Simulation summary

| Crystal | Space group | System | Theory | Remark | Result |
|---|---|---|---|---|---|
| 4H-SiC | P63mc | S on Si's site, 4H polytype, charge -1, spin 1/2, on the quasi-cubic site of Si, about Cs symmetry, nucleus: C with 1 S at 1.87 Å and 3 Si at 1.88 Å, 3.27 Å from the atom with the most spin | HSE06 hybrid DFT | rough, as it's sensitive to the k-mesh | isotropic ¹³C hyperfine coupling constant 59.9 MHz; ¹³C anisotropic hyperfine parameter b (A∥ = a + 2b) 12.6 MHz |
| diamond (C) | - | Si(C)–N(C) pair, charge 0, spin 1/2, about Cs symmetry, nucleus: C with 4 C at 1.49 to 1.55 Å, 1.49 Å from the atom with the most spin | HSE06 hybrid DFT | - | isotropic ¹³C hyperfine coupling constant -18.3 MHz; ¹³C anisotropic hyperfine parameter b (A∥ = a + 2b) 0.80 MHz; spin density integrated over the atom's Voronoi cell -0.006 electrons; atomic s spin population ρs (PAW sphere) -0.003 electrons; p-projected spin magnetization within the atom's PAW sphere -0.016 electrons |